Computed values

| compound | symmetry | case | theory | remark | result |
|---|---|---|---|---|---|
| rock salt hafnium(III) nitride | Fm-3m, cubic | V<sub>Hf</sub><sup>0</sup>, Hf-rich environment, 54 atoms per supercell | optB88-vdW | doubtful: it includes the strain energy of another functional's geometry | defect formation enthalpy ΔH<sub>f</sub> 1.6 eV |
| ordered In<sub>0.5</sub>Ga<sub>0.5</sub>S<sub>0.5</sub>Se<sub>0.5</sub> | P3m1, trigonal | ultrathin sheet, layer count 2 | PBE+D3(BJ) | - | energy of cleavage 0.3 J m-2 |
| Cu3Au-type Pt<sub>3</sub>Ti (111) | - | 9.0 Å thick layer | r2SCAN | - | mean distance to the closest neighbouring atom 2.627 Å; distance between the top and bottom atomic planes of the slab 6.811 Å; separation of the closest pair of atoms 2.586 Å |
| IrO2 | P42/mnm | neutral Ir vacancy, 24-atom cell | optB88-vdW | - | electronic DOS in a window of about ±0.4 eV centered on the Fermi energy 0.544 states/eV per atom |
| MoTe<sub>4</sub>Zr | P2<sub>1</sub>/m, monoclinic | - | rVV10 | - | electronic DOS in a window of about ±0.4 eV centered on the Fermi energy 0.453 states/eV per atom |
| O<sub>6</sub>SnSr<sub>2</sub>Ti | Fm-3m, cubic | - | HSE03 | - | computed E<sub>gap</sub> 4.8 eV |
| niobium monophosphide | I4<sub>1</sub>md, tetragonal | Nb<sub>i</sub><sup>0</sup>, P-rich environment, 36 atoms per supercell | PBEsol | doubtful | defect formation enthalpy ΔH<sub>f</sub> 7.2 eV |
| ordered In<sub>0.2</sub>Al<sub>0.8</sub>P<sub>0.5</sub>As<sub>0.5</sub> | Cm, monoclinic | - | PBE | - | formation energy from the elements -0.5 eV per atom |